Computed values

In2O(AsO4) (P-1), electrons
functional: HSE06 + SOC
S at carrier concentration 1e+18 cm⁻³ and T = 900 K: -623 uV/K
S at carrier concentration 1e+19 cm⁻³ and T = 900 K: -425 uV/K
S at carrier concentration 1e+20 cm⁻³ and T = 900 K: -232 uV/K
S at carrier concentration 1e+21 cm⁻³ and T = 900 K: -73 uV/K

CsAuS (cesium gold sulfide) (Cmcm), positive charge carriers (holes)
functional: r²SCAN + SOC
S at carrier concentration 1e+18 cm⁻³ and T = 900 K: 714 uV/K
S at carrier concentration 1e+19 cm⁻³ and T = 900 K: 516 uV/K
S at carrier concentration 1e+20 cm⁻³ and T = 900 K: 321 uV/K
S at carrier concentration 1e+21 cm⁻³ and T = 900 K: 150 uV/K

Sr2ScGaS5 (Cmc21), electrons
functional: r²SCAN + SOC
S at carrier concentration 1e+18 cm⁻³ and T = 900 K: -635 uV/K
S at carrier concentration 1e+19 cm⁻³ and T = 900 K: -437 uV/K
S at carrier concentration 1e+20 cm⁻³ and T = 900 K: -245 uV/K
S at carrier concentration 1e+21 cm⁻³ and T = 900 K: -84 uV/K

ZrTi2Ni4As4 (Pm), electrons
functional: HSE06 + SOC
S at carrier concentration 1e+18 cm⁻³ and T = 900 K: 3 uV/K
S at carrier concentration 1e+19 cm⁻³ and T = 900 K: 2 uV/K
S at carrier concentration 1e+20 cm⁻³ and T = 900 K: -2 uV/K
S at carrier concentration 1e+21 cm⁻³ and T = 900 K: -31 uV/K

GaAl₃Sb₄ (gallium aluminum antimonide) (P4̄3m), positive charge carriers (holes)
functional: HSE06 + SOC
S at carrier concentration 1e+18 cm⁻³ and T = 900 K: 564 uV/K
S at carrier concentration 1e+19 cm⁻³ and T = 900 K: 385 uV/K
S at carrier concentration 1e+20 cm⁻³ and T = 900 K: 201 uV/K
S at carrier concentration 1e+21 cm⁻³ and T = 900 K: 81 uV/K

columbite-type magnesium metavanadate, positive charge carriers (holes)
functional: HSE06 + SOC
S at carrier concentration 1e+18 cm⁻³ and T = 900 K: 790 uV/K
S at carrier concentration 1e+19 cm⁻³ and T = 900 K: 591 uV/K
S at carrier concentration 1e+20 cm⁻³ and T = 900 K: 394 uV/K
S at carrier concentration 1e+21 cm⁻³ and T = 900 K: 202 uV/K

Na5Zr2F13 (C2/m), holes
functional: r²SCAN + SOC
remark: The holes are so heavy that they may hop rather than move in bands, which the calculation assumes
S at carrier concentration 1e+18 cm⁻³ and T = 900 K: 856 uV/K
S at carrier concentration 1e+19 cm⁻³ and T = 900 K: 658 uV/K
S at carrier concentration 1e+20 cm⁻³ and T = 900 K: 459 uV/K
S at carrier concentration 1e+21 cm⁻³ and T = 900 K: 260 uV/K

aluminum thiophosphate (I222), positive charge carriers (holes)
functional: r²SCAN + SOC
S at carrier concentration 1e+18 cm⁻³ and T = 900 K: 766 uV/K
S at carrier concentration 1e+19 cm⁻³ and T = 900 K: 568 uV/K
S at carrier concentration 1e+20 cm⁻³ and T = 900 K: 370 uV/K
S at carrier concentration 1e+21 cm⁻³ and T = 900 K: 175 uV/K

CaMg₂WN₄ (calcium magnesium tungsten nitride) (Pmn2₁), positive charge carriers (holes)
functional: HSE06 + SOC
S at carrier concentration 1e+18 cm⁻³ and T = 900 K: 863 uV/K
S at carrier concentration 1e+19 cm⁻³ and T = 900 K: 665 uV/K
S at carrier concentration 1e+20 cm⁻³ and T = 900 K: 467 uV/K
S at carrier concentration 1e+21 cm⁻³ and T = 900 K: 269 uV/K

Ba₂Pt₃O₈ (barium platinum oxide) (C2/m), n-type conduction
functional: HSE06 + SOC
S at carrier concentration 1e+18 cm⁻³ and T = 900 K: -776 uV/K
S at carrier concentration 1e+19 cm⁻³ and T = 900 K: -578 uV/K
S at carrier concentration 1e+20 cm⁻³ and T = 900 K: -380 uV/K
S at carrier concentration 1e+21 cm⁻³ and T = 900 K: -180 uV/K

C6H8O4Zn (P-1), holes
functional: r²SCAN + SOC
remark: The holes are so heavy that they may hop rather than move in bands, which the calculation assumes
S at carrier concentration 1e+18 cm⁻³ and T = 900 K: 791 uV/K
S at carrier concentration 1e+19 cm⁻³ and T = 900 K: 593 uV/K
S at carrier concentration 1e+20 cm⁻³ and T = 900 K: 395 uV/K
S at carrier concentration 1e+21 cm⁻³ and T = 900 K: 199 uV/K

CdGa₂SnAs₄ (cadmium gallium tin arsenide) (I4̄2m), positive charge carriers (holes)
functional: r²SCAN + SOC
remark: The undoped crystal's own electrons and holes change the coefficient by 10 μV/K or more up to 10¹⁹ per cm³ at 600 K and up to 10¹⁹ at 900 K, and the second set's often at heavier doping and lower temperature too. Those values, of which some even have their sign reversed, hang on the gap, and on giving electrons and holes the same relaxation time. r2SCAN usually makes a gap too narrow. HSE06 gives these bands a gap of 0.57 eV
S at carrier concentration 1e+18 cm⁻³ and T = 900 K: -78 uV/K
S at carrier concentration 1e+19 cm⁻³ and T = 900 K: 234 uV/K
S at carrier concentration 1e+20 cm⁻³ and T = 900 K: 248 uV/K
S at carrier concentration 1e+21 cm⁻³ and T = 900 K: 111 uV/K

germanium ditelluride (I4̄2d), positive charge carriers (holes)
functional: r²SCAN + SOC
remark: The undoped crystal's own electrons and holes change the coefficient by 10 μV/K or more up to 10¹⁹ per cm³ at 600 K and up to 10²⁰ at 900 K, and the second set's often at heavier doping and lower temperature too. Those values, of which some even have their sign reversed, hang on the gap, and on giving electrons and holes the same relaxation time. r2SCAN usually makes a gap too narrow. HSE06 gives these bands a gap of 0.61 eV
S at carrier concentration 1e+18 cm⁻³ and T = 900 K: -23 uV/K
S at carrier concentration 1e+19 cm⁻³ and T = 900 K: 69 uV/K
S at carrier concentration 1e+20 cm⁻³ and T = 900 K: 225 uV/K
S at carrier concentration 1e+21 cm⁻³ and T = 900 K: 115 uV/K

Al2SnO5 (Cmcm), electrons
functional: r²SCAN + SOC
S at carrier concentration 1e+18 cm⁻³ and T = 900 K: -524 uV/K
S at carrier concentration 1e+19 cm⁻³ and T = 900 K: -328 uV/K
S at carrier concentration 1e+20 cm⁻³ and T = 900 K: -148 uV/K

CdIn₂SnAs₄ (cadmium indium tin arsenide) (I4̄2m), positive charge carriers (holes)
functional: HSE06 + SOC
S at carrier concentration 1e+18 cm⁻³ and T = 900 K: -81 uV/K
S at carrier concentration 1e+19 cm⁻³ and T = 900 K: 332 uV/K
S at carrier concentration 1e+20 cm⁻³ and T = 900 K: 236 uV/K
S at carrier concentration 1e+21 cm⁻³ and T = 900 K: 104 uV/K

MgP2 (Cmce), electrons
functional: HSE06 + SOC
S at carrier concentration 1e+18 cm⁻³ and T = 900 K: -490 uV/K
S at carrier concentration 1e+19 cm⁻³ and T = 900 K: -303 uV/K
S at carrier concentration 1e+20 cm⁻³ and T = 900 K: -173 uV/K

orthorhombic inverse perovskite Sr₃SiO, n-type conduction
functional: r²SCAN + SOC
remark: The undoped crystal's own electrons and holes change the coefficient by 10 μV/K or more up to 10¹⁸ per cm³ at 600 K and up to 10¹⁹ at 900 K, and the second set's often at heavier doping and lower temperature too. Those values hang on the gap, and on giving electrons and holes the same relaxation time. r2SCAN usually makes a gap too narrow. HSE06 gives these bands a gap of 0.71 eV
S at carrier concentration 1e+18 cm⁻³ and T = 900 K: -87 uV/K
S at carrier concentration 1e+19 cm⁻³ and T = 900 K: -310 uV/K
S at carrier concentration 1e+20 cm⁻³ and T = 900 K: -178 uV/K
S at carrier concentration 1e+21 cm⁻³ and T = 900 K: -62 uV/K

K₂GeAs₂ (Ibam), positive charge carriers (holes)
functional: r²SCAN + SOC
remark: The undoped crystal's own electrons and holes change the coefficient by 10 μV/K or more up to 10¹⁸ per cm³ at 900 K, and the second set's often at heavier doping and lower temperature too. Those values hang on the gap, and on giving electrons and holes the same relaxation time. r2SCAN usually makes a gap too narrow. HSE06 gives these bands a gap of 1.58 eV
S at carrier concentration 1e+18 cm⁻³ and T = 900 K: 536 uV/K
S at carrier concentration 1e+19 cm⁻³ and T = 900 K: 524 uV/K
S at carrier concentration 1e+20 cm⁻³ and T = 900 K: 330 uV/K
S at carrier concentration 1e+21 cm⁻³ and T = 900 K: 144 uV/K

lanthanum diselenide (P2₁/c), positive charge carriers (holes)
functional: HSE06 + SOC
S at carrier concentration 1e+18 cm⁻³ and T = 900 K: 330 uV/K
S at carrier concentration 1e+19 cm⁻³ and T = 900 K: 445 uV/K
S at carrier concentration 1e+20 cm⁻³ and T = 900 K: 259 uV/K
S at carrier concentration 1e+21 cm⁻³ and T = 900 K: 70 uV/K

CaMg₂As₂ (calcium magnesium arsenide) (P3̄m1), n-type conduction
functional: r²SCAN + SOC
S at carrier concentration 1e+18 cm⁻³ and T = 900 K: -686 uV/K
S at carrier concentration 1e+19 cm⁻³ and T = 900 K: -488 uV/K
S at carrier concentration 1e+20 cm⁻³ and T = 900 K: -291 uV/K
S at carrier concentration 1e+21 cm⁻³ and T = 900 K: -110 uV/K

AgAlSeS (Cc), n-type conduction
functional: HSE06 + SOC
S at carrier concentration 1e+18 cm⁻³ and T = 900 K: -434 uV/K
S at carrier concentration 1e+19 cm⁻³ and T = 900 K: -242 uV/K
S at carrier concentration 1e+20 cm⁻³ and T = 900 K: -89 uV/K

KTlO (C2/m), holes
functional: HSE06 + SOC
S at carrier concentration 1e+18 cm⁻³ and T = 900 K: 744 uV/K
S at carrier concentration 1e+19 cm⁻³ and T = 900 K: 546 uV/K
S at carrier concentration 1e+20 cm⁻³ and T = 900 K: 349 uV/K
S at carrier concentration 1e+21 cm⁻³ and T = 900 K: 160 uV/K

Ba₃Ge₂N₂ (P2₁/m), n-type conduction
functional: HSE06 + SOC
S at carrier concentration 1e+18 cm⁻³ and T = 900 K: -15 uV/K
S at carrier concentration 1e+19 cm⁻³ and T = 900 K: -15 uV/K
S at carrier concentration 1e+20 cm⁻³ and T = 900 K: -15 uV/K
S at carrier concentration 1e+21 cm⁻³ and T = 900 K: -10 uV/K

brownmillerite barium indate, positive charge carriers (holes)
functional: HSE06 + SOC
S at carrier concentration 1e+18 cm⁻³ and T = 900 K: 614 uV/K
S at carrier concentration 1e+19 cm⁻³ and T = 900 K: 416 uV/K
S at carrier concentration 1e+20 cm⁻³ and T = 900 K: 218 uV/K
S at carrier concentration 1e+21 cm⁻³ and T = 900 K: 48 uV/K